Computed values

Crystal	Symmetry	Case	Functional	Remark	Work function φ [eV]	lab value
Zr-Cu-Sn compound ZrCuSn	P-6m2	(11-20)-oriented surface, thickness t = 4.4 Å	HISS	-	4.5	-
Ag-Zn-Ga compound AgZnGa	I4mm	(110)-oriented surface, thickness t = 12.2 Å	r2SCAN meta-GGA	-	4.3	-
Ca-Ag-Zn compound Ca3Ag2Zn	Cmmm	(100)-oriented surface, thickness t = 7.7 Å	HSE06 hybrid DFT	-	2.8	-
Ti-Co-Ni-Zn compound TiCoNiZn	I-4m2	(100)-oriented surface, thickness t = 7.7 Å	r²SCAN+rVV10	-	4.5	-
Hf-Ti-In compound Hf3TiIn	Cmcm	(001)-oriented surface, thickness t = 8.7 Å	HISS	-	4.0	-
W-Pt compound WPt3	Pmmn	(100)-oriented surface, thickness t = 4.5 Å	GGA-PBEsol	-	5.4	-
LiMgPdSn	F-43m	(110) surface, 4.5 Å film	DFT-LDA	-	4.0	-
Ni-Au-Cu compound Ni2AuCu	P4mm	(110)-oriented surface, thickness t = 3.8 Å	WC	-	4.9	-
Ti-Nb-Zn compound Ti4Nb4Zn	I4/mmm	(100)-oriented surface, thickness t = 14.0 Å	DFT-LDA	-	3.1	-
Eu-Hg compound EuHg3	P63/mmc	(0001)-oriented surface, thickness t = 7.6 Å	r2SCAN meta-GGA	not the ground state	3.6	-
Sc-Ru-Sn compound ScRu3Sn2	P-3m1	(10-10)-oriented surface, thickness t = 11.7 Å	HSE06 hybrid DFT	-	3.9	-
Al(110) slab	I4/mmm	thickness t = 16.0 Å	optB86b-vdW	-	4.4	Al (fcc, Fm-3m): work function = 4.28 eV ((110) face)
Ni3GeSe4(100) slab	I-42m	thickness t = 5.4 Å	vdW-DF-cx	-	4.9	-
La-Cu compound La3Cu	Pnma	(100)-oriented surface, thickness t = 7.0 Å	BEEF-vdW	-	3.1	-
Co2GaGe	Fm-3m	(110) surface, 4.0 Å film	r2SCAN meta-GGA	doubtful	4.5	-
Au-Cu-Zn compound Au2CuZn4	R-3m	(0001)-oriented surface, thickness t = 20.4 Å	OFR2	doubtful	4.2	-
Mo-Al compound MoAl	P4/nmm	(100)-oriented surface, thickness t = 4.8 Å	r2SCAN meta-GGA	-	4.1	-
Y-Zn-Al compound Y2ZnAl	Fm-3m	(110)-oriented surface, thickness t = 5.0 Å	HISS	-	3.5	-
RuIr2Co	-	(100) film, about 8 Å thick ({110} on the underlying tetragonal axes)	r2SCAN meta-GGA	doubtful	5.1	-
Ti3Fe4Ga	P4/mmm	(110) surface, 10.3 Å film	GGA-PBEsol	-	4.6	-
Sr2PtAl	R3m	(11-20) surface, 8.7 Å film	HSE06 hybrid DFT	-	3.0	-
rock-salt ThC(001) slab	-	thickness t = 5.3 Å	HSE06 hybrid DFT	doubtful	2.8	-
Pt-Ga-Al compound PtGaAl4	I41/amd	(110)-oriented surface, thickness t = 8.4 Å	r²SCAN+SOC	-	4.6	-
HfWSi2C4(11-20) slab	P3m1	thickness t = 6.4 Å	r2SCAN meta-GGA	-	4.0	-